{"formula": "Pb4HgTe5", "sg": "I4/mmm", "xc": "OFR2", "remark": "doubtful: it includes the strain energy of another functional's geometry", "E_f [eV atom⁻¹]": -0.35}
{"formula": "A15 Nb3Al", "case": "at a pressure of 4.5 GPa", "xc": "HISS", "average volume per atom [Å^3/atom]": 16.8}